* Ge2S3Se in P3m1, No. 156: DFT (LDA) mean atomic volume 19.4 Å^3/atom